First-principles data

Within DFT (PBE), tetragonal GeMoSi [P4/mmm] is found to have a density of states N(E) averaged over approximately EF ± 0.2 eV of 0.140 states/eV per atom.
trigonal AlN₃ScY [P3m1] (+0.8% uniaxial strain along [1-100]) was studied in WC, where its theoretical bandgap energy equals 0.32 eV.